DFT results

* Ba₂MgAl₂O₆ (R3̄m): r²SCAN ε(0) 15.2
* Mg₇ZnSn₄ (P4̄3m): HSE calculated band gap E_g 0.00 eV
* Pd2PtIn3 (P-3m1): BEEF-vdW minimum optical phonon frequency ω_min at the Γ point (imaginary modes negative) 44.39 1/cm
* Hf₃V₂CN₄ (P3m1): PET-OMat-S (machine-learned potential) (remark: without LO-TO splitting) top zone-centre optical mode 668 1/cm
* LuO₂ (P1̄): r2SCAN+rVV10+SOC calculated band gap E_g 0.00 eV
* ScYN2 (Pmmm): r²SCAN crystallographic density D_x 5.134 g/cm3, average nearest-neighbor distance 2.315 Å, length of lattice vector a 3.318 Å, unit cell dimension b 4.733 Å, c lattice constant 10.00 Å, mean distance between the yttrium site and the 6 closest atoms 2.397 Å
* BaMgAg₂V₂O₈ (P3̄), +1.5% uniaxial strain parallel to [11̄00]: r²SCAN minimum optical phonon frequency ω_min at the Γ point (imaginary modes negative) 47.64 1/cm
* Lu₂NiZn (Amm2): GGA-PBEsol bulk modulus B 81 GPa
* MgCd₅Se₂Te₄ (P3m1): PET-OMat-S (machine-learned potential) minimum optical phonon frequency ω_min at the Γ point (imaginary modes negative) 18.66 1/cm, orientation-averaged phonon thermal conductivity at room temperature 3.179 W/(m K), lattice thermal conductivity κ_⊥ (normal to c) at room temperature 3.284 W/(m K), lattice contribution to the c-axis thermal conductivity at room temperature 2.969 W/(m K), κ_l,avg (300 K, no isotope scattering) 3.225 W/(m K)
* InGa₄AlP₆ (P3m1): r²SCAN volume 21.2 Å³/atom
* Ca₄AuZn (P4/mmm): MS2 (remark: doubtful: it includes the strain energy of another functional's geometry) heat of formation -0.30 eV/atom
* CsNaCrCl₆ (P312): HSE heat of formation -1.40 eV/atom